DFT results

amorphous indium gallium zinc oxide with an atomic ratio of In:Ga:Zn = 3:2:1, O atom (bonded to 1 In and 2 Ga; 2.73 Å from the defect) at interstitial H (charge +1; as a hydroxyl; nearest metals In at 2.5 Å, In at 2.7 Å, In at 2.7 Å, In at 2.9 Å and Ga at 2.9 Å)
functional: r2SCAN meta-GGA
remark: such values missed their lab check; a learned potential made the glass
quadrupole coupling C_Q of ¹⁷O: 5.32 MHz
field-gradient asymmetry η: 0.65

amorphous HfO2 on amorphous In3GaZn2O8, In atom (bonded to 4 O at 2.06 to 2.20 Å and 1 N at 2.20 Å; bonded to the added N; 3.1 Å into the amorphous In3GaZn2O8 from the interface) at N on O's site with added H (charge 0; 2.4 Å into the amorphous In3GaZn2O8 from the interface) in a stack
functional: r²SCAN ΔSCF on HSE06 geometries
remark: atoms' shifts narrowly missed their lab check; one small model of the interface; a lower structure may be missing
core-level In 3d binding-energy shift (relative to the mean line inside the amorphous In3GaZn2O8 without the defect): -0.38 eV

Al3Sc [Pm-3m, #221], interstitial S diffusion, under 1 bar of S2, as if the solution stayed dilute and no compound formed
functional: PBEsol + harmonic transition-state theory on rescaled r²SCAN geometries and vibrations
remark: not checked against measurements
log10 of the permeability in atoms/(m s) (100 °C): -9.2
log10 of the permeability in atoms/(m s) (400 °C): 2.7
log10 of the permeability in atoms/(m s) (800 °C): 8.3

gaseous dicarbonyl(cyclopentadienyl)(ethyl)ruthenium (RuCpEt(CO)2), C atom (bonded to 3 H and C), isolated molecule
functional: r²SCAN+rVV10
shortest bond length C-H: 1.09 Å
longest bond length C-H: 1.10 Å
bond length C-C: 1.52 Å

Ti(CH3CH(CH3)O)3(CH3C(CH3)O) adsorbed on Si-terminated C54-TiSi2(111)
functional: rev-vdW-DF2
remark: this method missed its lab check
formation energy (against Ti(s), CH4(g), H2O(g) and H2(g)): 3.24 eV

amorphous oxide of Ga and Zn in the atomic ratio 1:2, metal with a share of the trapped electrons at an O vacancy holding one H (charge -1; with two electrons trapped on metals)
functional: r²SCAN ΔSCF
remark: not checked against measurements; a learned potential made the glass; without the cell's charged background, about 0.2 eV higher per unit of positive charge; some sites include a lasting rearrangement of the glass; most sites are probably less stable than at charge +1
core-level Ga 2p binding-energy shift (relative to its element's mean in the defect-free film, mean over 4 sites where that is Ga): -0.52 eV
core-level Ga 2p binding-energy shift (relative to its element's mean in the defect-free film, lowest of 4 sites where that is Ga): -0.72 eV
core-level Ga 2p binding-energy shift (relative to its element's mean in the defect-free film, highest of 4 sites where that is Ga): -0.22 eV

transition state 2 of the Si(OH)3-OSi(OH)3 + H2PO4⁻ reaction in aqueous solution (Si–O scission, cluster model of SiO2), 3 further explicit waters, etchant at 1 mol/L, associative path; at this point: Si-O breaks and H transfer
functional: B3LYP-D4/C-PCM
Si-O distance (bond to the leaving group): 1.913 Å
magnitude of the imaginary frequency: 608 cm-1

amorphous SiO2 with 4.1 OH per 100 Å² of surface, HfI4 adsorbed on a full inhibitor layer of (dimethylamino)trimethylsilane (bound by SiMe3(NMe2) + H* → SiC3H9* + C2H7N; 2.8 per nm²), 1.45 nm² cell
functional: optB88-vdW//r²SCAN+rVV10
remark: not checked against measurements; one patch of a glass that a learned potential made; the slab has a lower form
molecular adsorption energy (negative if bound): -0.63 eV

In4AsP3 [P-43m, #215], B_P, an ordered alloy
functional: r²SCAN+rVV10 with HSE06 band edges
remark: such peaks were too low in GaN
emission peak if radiative (hole capture at charge -2): 0.36 eV

Pd2Si [P-62m, #189], V_Si, the 2c Si site
functional: PBEsol + dilute-defect thermodynamics
remark: not checked against measurements; the crystal distorts easily, so it may depend on the cell; a host atom left its site as it relaxed; may depend on the cell's size
effective formation energy at low temperature (stoichiometric crystal): 1.72 eV

initially bare Si0.5Ge0.5(100), with buckled dimers (p(2×2)), after adsorbing 9.8 Br per nm², reaction Br(g) → Br(surface), 1.23 nm² cell
functional: r²SCAN+rVV10
remark: this method missed its lab check on metals; a rebuilt layer, which a real surface needn't reach; one random arrangement of the alloy
mean reaction energy (from zero up to this coverage): -2.91 eV

gas-phase dissociation Zr(NCO)(OMe)3 → Zr(NCO)(OMe)2 + OCH3
functional: B2GP-PLYP-D3(BJ)//ωB97X-D3(BJ)
remark: not checked against measurements
bond dissociation energy at 0 K: 5.00 eV

antiperovskite Ti3InC [Pm-3m, #221], r2SCAN structure
functional: LAK + Boltzmann transport with a constant mean free path
remark: the same calculation in r2SCAN missed its lab check
ordinary weak-field Hall coefficient at 295 K (negative if electron-like): 2.29 ×10⁻¹⁰ m³/C

bare anatase TiO2(101), ordered monolayer of the thiol C11H24S (R-SH → RS* + H*, R = undecyl, H* on a surface anion), 2.58 molecules per nm², 1 per cell
functional: BEEF-vdW on rev-vdW-DF2 geometries
remark: not checked against measurements; protons moved, so the layer isn't quite the equation's product
reaction energy per molecule (from the uncoated surface and the gas, negative if favourable): -1.34 eV

AlMe3 adsorbed on a free monolayer of WSe2, coverage 0.66 per nm², intact
functional: HSE06-D3//r²SCAN+rVV10
remark: not checked against measurements; counts from the monomer, though the vapour can be largely dimers
adsorption energy (negative if bound): -0.83 eV

amorphous indium gallium zinc oxide with an atomic ratio of In:Ga:Zn = 2:1:1, O atom (bonded to 2 In and 1 Ga; 3.26 Å from the defect) at an O vacancy (charge +2; the missing O was bonded to 2 In and 1 Zn; nearest metals In at 2.2 Å, Zn at 2.4 Å, In at 2.4 Å, In at 3.1 Å and Zn at 3.2 Å)
functional: LAK on r²SCAN geometries
remark: such values missed their lab check; a learned potential made the glass
quadrupole coupling C_Q of ¹⁷O: 5.05 MHz

amorphous CaMgSi2O6 network, reaction Ca-O + H2O → Ca-OH + H-O of one molecule with one Ca-O bond, at one 2.56 Å bond picked as typical, with the attacked Ca bonded to 7 O, and the leaving O to 1 Si, 1 Mg and 2 Ca at angles of 92°, 93° and 96° to the bond, before the molecule comes
functional: r²SCAN+rVV10
remark: a learned potential made the glass
Bader charge of the attacked Ca: 1.64 e
Bader charge of the leaving O: -1.63 e

the reaction RuO(Cp)* → RuO* + (Cp)* on Ru(10-15)
functional: rev-vdW-DF2
remark: this method puts whole depositions too far uphill
reaction energy (each species adsorbed separately): -0.44 eV

otherwise H-covered Si(110), band of the Ge-H stretch of GeH bonded to Si (one mode per cell) at the reacting site after the step GeH3* → GeH* + H2(g) (at two bonded surface atoms (Si-GeH3 and Si-H)), 1.3 nm² cell
functional: r²SCAN+rVV10
remark: not checked against measurements; this method's intensities are noisy on Si and Ge, and weak ones by twofold or more; the product may have lower forms
infrared intensity (per cell, field normal to the surface): 3.0 km/mol

elementary step CH3CCHC(CH2)O* + O* → CH2CCHC(CH2)O* + OH* on Mo(110)
functional: RPBE//rev-vdW-DF2
remark: not checked against measurements
reaction energy (each species adsorbed separately): 1.01 eV

bare CoSi2(111), ending in a Si-Co-Si trilayer, surface Co atom (bonded to 7 Si, and to C of the adsorbate; 0.2 Å below the adsorbate-free surface's top heavy atom) beside intact adsorbed Mo(CO)6, coverage 0.91 per nm²
functional: RPBE ΔSCF on r²SCAN+rVV10 geometries
remark: its lab check passed, but had no case like this; at best metastable, as a reacted form is lower
core-level Co 2p3/2 binding-energy shift (relative to the substrate's own line): 0.40 eV

hydrogenated amorphous silicon carbonitride (SiCN:H) with 39% H (modelled as Si36N22C28H54), reaction Si-H + H2 → Si-H + H2 of one molecule with one Si-H bond, at one 1.46 Å bond picked for a low product, with the attacked Si bonded to 1 H and 3 N, and the leaving H to 1 Si, in the product
functional: r²SCAN+rVV10
remark: the glass is a bond-switching model
distance from the attacked Si to the molecule's attacking H: 1.45 Å

interstitial N at the coincidence interface of Al-terminated θ-CuAl2(001) with Ti(0001), one solute atom per 1.08 nm², matched at 3:15 surface cells, rotated by 15°, Ti strained by 0.1% and -3.6%
functional: RPBE
remark: the same calculation in r2SCAN missed its lab check; an idealized interface, with no sites tried inside the Ti; the partner has distorted; the interface was relaxed in a higher electronic state; the conductor would break within itself first
Rice-Wang change in the work of separation per solute atom (negative if embrittling) (solute on the CuAl2 fracture surface): 1.61 eV

short-circuited Mo(001)/Hf0.5Zr0.5O2(001)/Mo(001) capacitor with the film in the ferroelectric Pca2_1 phase, 8 cation planes thick, ordered alloy, bcc Mo strained to fit the film, abrupt single-domain model, polarization counted from cubic fluorite, at the interface that the polarization points away from
functional: r²SCAN+rVV10
remark: not checked against measurements; the electrode is strained by up to 5.6%
areal density of contacts from the film's O to the electrode's Mo: 15.1 per nm²
shortest length of contacts from the film's O to the electrode's Mo: 2.10 Å
mean length of contacts from the film's O to the electrode's Mo: 2.18 Å
areal density of contacts from the film's Hf to the electrode's Mo: 9.5 per nm²
shortest length of contacts from the film's Hf to the electrode's Mo: 2.91 Å
mean length of contacts from the film's Hf to the electrode's Mo: 3.54 Å